Simulation summary

In4AsP3 (space group Amm2) was studied in DD-RSH-CAM with spin-orbit coupling, where its computed bandgap equals 1.01 eV.

Fe3CoAl4 (space group P4/mmm) was studied in r²SCAN, where its principal plasma energy ratio ħω_p,mid/ħω_p,max equals 1, its solar absorption efficiency of a flat surface equals 49 %, its visible light transmission (VLT) at 10 nm film thickness equals 23 %, its Q_LSP (−ε′/ε″) at 633 nm equals 0.00, its reflectance R at λ = 633 nm equals 54 % and its polarization contrast in reflectance at 633 nm equals 3 points.

Within HSE, rutile palladium(II) fluoride (space group P42/mnm, no. 136) is found to have a computed bandgap of 3.20 eV.

orthorhombic BaCr2O4 (space group Pmmn, no. 59) was studied in HSE, where its computed minimum direct band gap equals 4.10 eV.

orthorhombic Sc2NiGaSi5 (space group Amm2, no. 38) was studied in r2SCAN with the coupling to phonons, where its electronic heat capacity coefficient calculated with r2SCAN, after any correction for spin-orbit interaction equals 11.78 mJ/(mol K²).

triclinic barium germanate (space group P-1, no. 2) was studied in r²SCAN, where its lattice thermal conductivity κ_a at 300 K from r2SCAN BTE calculations equals 1.24 W/m·K, its κ_L along b at 300 K (r2SCAN, phonon BTE) equals 1.35 W/m·K, its phonon thermal conductivity along the c axis at 300 K from r2SCAN Boltzmann transport calculations equals 1.35 W/m·K, its thermal-conductivity-weighted median phonon mean free path at 300 K from r2SCAN BTE calculations equals 24.8 nm, its average LTC at 300 K excluding isotope scattering, from r2SCAN Boltzmann transport calculations equals 1.38 W/m·K and its relative weight of four-phonon processes in the scattering of heat-conducting phonons at 300 K (r2SCAN Boltzmann transport) equals 7.9 %.

Within HSE, tetragonal Li2MnSiS4 (space group I-4, no. 82) is found to have a computed minimum direct band gap of 4.05 eV.

Within r²SCAN, the (111) surface of TmCoGe2 (space group Cmcm) (no spin) is found to have a vacuum work function of 4.04 eV.

the hexagonal Na5Au10Ga16 (0001) surface (space group P63/m, no. 176) was studied in r²SCAN (remark: perhaps lowered by a distortion), where its γ_surf equals 0.77 J m⁻².

Within r²SCAN, triclinic Lu4Hf3O12 (space group P-1, no. 2) is found to have a highest Γ-point phonon frequency without LO–TO splitting of 739 cm^-1, an absolute Raman efficiency of the dominant line in the 120–400 cm⁻¹ window of 14.8 10⁻⁹ per cm and steradian, a fraction of the full spectrum's integrated Raman intensity due to the strongest line from 120 to 400 cm⁻¹ of 5 % and a differential Raman cross-section per unit volume summed over all non-LO lines between 120 and 400 cm⁻¹ of 117.9 10⁻⁹ per cm and steradian.

Within r²SCAN, orthorhombic Ca3ZnAl4O10 (space group Pca21, no. 29) is found to have a percentage of the positive CTE contribution offset by negative-Grüneisen modes at 300 K (r2SCAN) of 0.00 %, a r2SCAN full-QHA average linear CTE at 300 K of 7.7 ppm/K and a mean linear CTE (300–1000 K) mismatch with 5 × 10⁻⁶/K (r2SCAN) of 4.07 ppm/K.

tetragonal ZrOTe (space group P4/nmm, no. 129) was studied in G0W0 with spin-orbit coupling, where its computed bandgap equals 1.35 eV.